Computed values

When an O atom (bonded to 4 Zn at 1.92 to 2.11 Å) in amorphous In-Zn-O with In:Zn = 1:5 (melt-quench model no. 4, without defects) is calculated with HSE06 on r2SCAN geometries (remark: such values missed their lab check; a learned potential made the glass), the quadrupole coupling C_Q of ¹⁷O is -1.98 MHz.
We ran DD-PBE0 on HSE06 geometries on the (B_Mg + Na_Mg) complex in MgO (charge -1, spin 1/2, about Cs symmetry, nucleus: Mg with 6 O at 2.05 to 2.13 Å and 1 B at 2.53 Å, 2.53 Å from the atom with the most spin, mean of 2 alike) and found that its quadrupole coupling eQVzz/h of ²⁵Mg is -1.65 MHz and its net spin on the atom (in its Voronoi cell) is 0.006 electrons.
When the band of the C-C stretch of CH3 bonded to C (mixed with the N-C stretch of CH2 bonded to C and N; the lower in wavenumber of 2 such; 2 modes per cell) at the reacting site after the step N-H* + Hf(NEtMe)4 → N-Hf(NEtMe)3* + HNEtMe on Si(100)-(2×1), with one NH2 and one H on each dimer, and every NH2 on the same side of the row (1.2 nm² cell) is calculated with r2SCAN+rVV10 (remark: the product may have lower forms), the mean length of the stretching bonds is 1.529 Å, the Cartesian force constant between the bond's two atoms (along the bond) is 16.9 eV/Å² and the share of the named motion in the band is 29 %.
When Ta substituting for W in amorphous Ni55W45 (site average) is calculated with RPBE on r2SCAN geometries (remark: not checked against measurements; a learned potential made the glass; only 1 site gave a value; sites were chosen for an easy hop of the host's atom), the binding energy to a neighbouring W vacancy (positive if they attract) is 0.08 eV and the barrier to hop into a neighbouring W vacancy is 0.61 eV.
We ran r2SCAN+rVV10 on wurtzite AlN with Zr on 6.25% of the cation sites and compensating vacancies on 2.08% of the cation sites ((0001) film at +2% biaxial strain, one quasi-random Al44Zr3N48 cell, uniform polarization reversal through the layered hexagonal structure) (remark: this method missed its lab check; real films switch at far lower fields) and found that its intrinsic coercive field from the path's steepest slope (forward) is 22.0 MV/cm and its intrinsic coercive field from the path's steepest slope (backward) is 22.1 MV/cm.
When a missing O atom at the (010) 180° domain wall of ferroelectric orthorhombic HfO2 (space group Pca2₁) (with the tetragonal pattern kept and the polar layers in register, at +1% biaxial strain across the polar axis, charge 0, defect at (0.25, 0.75, 0.25) of the non-polar parent's cell, 3-fold O site, one defect per 53 Å² of wall) is calculated with r2SCAN on r2SCAN+rVV10 geometries (remark: not checked against measurements), the binding energy to the wall (positive if they attract) is 0.072 eV and the size of its energy difference between the two domains is 0.000 eV.
We ran B3LYP-D4/C-PCM on the first transition state in the aqueous cleavage of the Si-O bond of Si(CH2NH2)(OH)2-OSiH3 (a cluster model of a low-k film or a silane's monolayer) by H3PO4 (3 further explicit waters, etchant at 1 mol/L, associative path; at this point: Si-O forms) and found that its Si-O distance (bond to the leaving group) is 1.688 Å, its magnitude of the imaginary frequency is 114 cm-1, its Si-O distance (forming bond) is 2.272 Å and its angle between the forming bond and the bond to the leaving group is 174 degrees.
When the band of the Si-N stretch of NH bonded to Al and Si (mixed with the skeletal bend at Si bonded to three C and N; one mode per cell) at the reacting site after the step N-H* + SiMe3(NMe2) → N-SiMe3* + HNMe2 on AlN(10-10) passivated with one NH2 group on every outermost Al and one H atom on every outermost N (0.9 nm² per periodic cell) is calculated with PBEsol (remark: the product may have lower forms), the harmonic wavenumber is 905 cm-1.
When Si3H8(ads) → SiH3SiHSiH3(ads) + H(ads) on Si-terminated Mo3Si(110), CO-precovered at 3.0 nm⁻² (slab cell with a surface area of 1.35 nm²) is calculated with harmonic transition-state theory on rev-vdW-DF2 (remark: this method missed its lab check on clean surfaces' barriers; it may split as it lands), the log10 of the forward rate constant in s⁻¹ (200 °C) is 8.3, the log10 of the forward rate constant in s⁻¹ (300 °C) is 9.2 and the log10 of the forward rate constant in s⁻¹ (400 °C) is 9.8.
When a random distribution of Pt on the Ir sublattice of Ir in Fm-3m (c = 5.8/100 per lattice site) is calculated with r2SCAN on PBEsol geometries, the rough share of the projected density of states at the Fermi level (on Ir) is 95 % and the rough share of the projected density of states at the Fermi level (on Pt) is 5 %.
When Si-N bond breaking by H2O (H2SO4-assisted, aqueous, Si3N4 cluster model Si(NH2)2F-NHSiH3) (reactants plus 3 explicit H2O, preformed etchant complex conc. 1 M, associative mechanism) is calculated with ωB97M-V/C-PCM//B3LYP-D4 (remark: this method missed its lab check), the Gibbs energy of the reactant complex relative to the separated reactants (25 °C) is -14.1 kJ/mol and the Gibbs energy of the first transition state relative to the separated reactants (Si-O forms, 25 °C) is 2.8 kJ/mol.
We ran PBEsol on the band of the wag of NH2 bonded to Hf and Si (one mode per cell) at the reacting site before the step N-Hf(NH2)(NMe2)2* + NH3 → N-Hf(NH2)2(NMe2)* + HNMe2 (earlier: Hf(NMe2)4 binds at N-H and loses NMe2 as HNMe2, then NH3 replaces the grafted group's NMe2 with NH2, releasing HNMe2) on β-Si3N4(0001) with surface densities of 6.0 nm⁻² for NH2 and 6.0 nm⁻² for NH (1.5 nm² per periodic cell) (remark: such values missed their lab check in r2SCAN+rVV10) and found that its harmonic wavenumber is 784 cm-1.